Computed values

Compound, Symmetry, System, Method, Remark, Result, measured
(11-20) trigonal ScGaN2 surface, P3m1, film thickness 6.7 Å, LDA, -, electron affinity 2.79 eV, -
ZnScAlO4, Imma, -, MACE-MPA-0+D3(BJ) (machine-learned potential), -, energy of formation -2.92 eV/atom, -
Cs2PbSnBr6, P4/mmm, -, HSE06, -, calculated band gap 1.32 eV, -
cubic Cs2LiInCl6, Fm-3m, -, PBEsol, -, lattice constant a 10.22 Å, -
CsAs4F13, I-4, "neutral F vacancy (site 4 of 4), 36-atom cell", PBEsol, -, mean outward shift of the defect site's first shell of neighbours -0.346 Å; largest shift of a host atom 0.378 Å, -
β-Nb2N, P-31m, "neutral Nb vacancy, 27-atom cell, N-rich", PBEsol, -, defect formation energy 1.59 eV, -
cubic Ta4Co2N, Fd-3m, "neutral cobalt vacancy (V(Co)), supercell size: 28 atoms, reference: pure elements", PBE, -, defect formation energy 1.45 eV, -
(1 1 0) rocksalt LaAs surface, Fm-3m, film thickness 6.6 Å, r2SCAN, -, surface energy 1.31 J/m2, -
(0 1 0) monoclinic Al5PAs3Sb surface, Cm, film thickness 8.1 Å, r2SCAN, -, electron affinity 4.11 eV, -
(1 1 0) orthorhombic KFe2S3 surface, Cmcm, film thickness 6.7 Å, LDA, doubtful, density of states within about 0.2 eV of the Fermi level 0.511 states/eV per atom, -
monoclinic SnSi5N8, Pm, "neutral silicon vacancy (V(Si)) (site 4 of 5), supercell size: 28 atoms, reference: pure elements", r2SCAN, "doubtful: the cell, or its vacuum, may be too small for this result", defect formation energy 10.31 eV, -
(0001) trigonal WCoAl surface, P3112, film thickness 8.5 Å, PBEsol, -, work function 4.49 eV, -
monoclinic Mo2ReS6, Cm, -, PBE+D3(BJ), -, lattice constant a 16.32 Å; lattice constant b 3.132 Å; lattice constant c 6.250 Å; density 6.195 g/cm³; mean distance to the nearest neighbour 2.388 Å; β of the conventional cell 106.8 °, -
(1 0 0) bronze-phase TiO2 surface, -, film thickness 17.3 Å, HSE06, -, calculated band gap 4.48 eV, "TiO2 (TiO2 (B), C2/m): band gap = 3.0 eV (n-type)"
SnO, Pmn21, -, PBE+D3(BJ), -, calculated band gap 1.27 eV, "SnO (P4/nmm): band gap = 0.7 eV (indirect, approximate)"
(11-20) trigonal TiTaNbC3 surface, P3m1, film thickness 6.2 Å, r2SCAN, -, density of states within about 0.2 eV of the Fermi level 0.440 states/eV per atom, -
A15 Ta3Si, Pm-3n, "Bi substituting for Si, 12.5% Bi", SCAN, doubtful, density of states within about 0.4 eV of the Fermi level 0.793 states/eV per atom, -
tetragonal SnS2, I41/amd, "bromine dopant on a sulfur site (Br(S)), 1/16 substitution", vdW-DF-cx, doubtful: it includes the strain energy of another functional's geometry, substitution energy -0.16 eV, -
(0001) trigonal Nb2Mn surface, P-3m1, film thickness 8.5 Å, PBEsol, doubtful, calculated band gap 0.00 eV, -
VTaC2, -, "(11-20) film, ~9 Å thick ({110} of the parent cubic lattice), outermost V replaced by Hf", WC, -, calculated band gap 0.00 eV, -
tetragonal Cs5Sr2Sb3, I4/mmm, -, PET-OMat-S+D3(BJ) (machine-learned potential), -, bulk modulus 16 GPa, -
AlNbO4, Pnc2, "(010) surface, 11.5 Å film", r2SCAN, -, calculated band gap 3.43 eV, -
orthorhombic TiSi, Cmmm, -, PBEsol, -, lattice constant a 3.631 Å; lattice constant b 4.101 Å; lattice constant c 3.787 Å; density 4.474 g/cm³; mean distance to the nearest neighbour 2.623 Å; shortest distance between two atoms 2.623 Å, "TiSi (yeite, FeB type, Pnma): density = 4.24 g/cm³ (single crystal, calculated from EBSD cell and empirical formula)"
monoclinic Ge5SnN8, Pm, "neutral nitrogen vacancy (V(N)) (site 5 of 8), 28-atom supercell", PBE, "doubtful: the moment doesn't fit the electron count, so bands are partly filled on this k-mesh", net spin moment of the cell 0.556 μB; largest spin moment on one atom 0.040 μB, -
rhombohedral YLuScAlO6, R3, -, PBEsol, -, volume 11.8 Å³/atom, -
SnSb, -, "(001) film, t ≈ 9 Å, outermost Sn atoms replaced with Y", PBE, -, work function 4.02 eV, -
wurtzite CdTe, P63mc, "(10-10) surface, 12.1 Å film", revPBE, -, electron affinity 3.90 eV, CdTe (F-43m): electron affinity = 4.28 eV (p-type)
rhombohedral Sc2ZnSnO6, R3, "vanadium dopant on a tin site, 1/4 substitution", PBEsol, doubtful, substitution energy -1.92 eV, -
sederholmite (NiSe), -, "(10-10) face, film thickness 9.5 Å", LDA, -, density of states within about 0.2 eV of the Fermi level 0.731 states/eV per atom, -
(1 0 0) monoclinic Ag surface, C2/m, film thickness 10.3 Å, SCC-DFTB (tight binding), -, surface energy 1.24 J/m2, Ag (Fm-3m): mean surface energy = 1.14 J/m² (crystal-vapor)
In3SbAs2, Cmc21, -, PBEsol, -, density 5.646 g/cm³; mean distance to the nearest neighbour 2.668 Å; lattice constant a 13.18 Å; lattice constant b 7.605 Å; lattice constant c 7.231 Å; mean distance from Sb to its 4 nearest neighbours 2.814 Å, -
(1 1 0) cubic Au surface, Im-3m, film thickness 4.6 Å, PBEsol, -, density of states within about 0.2 eV of the Fermi level 0.317 states/eV per atom, -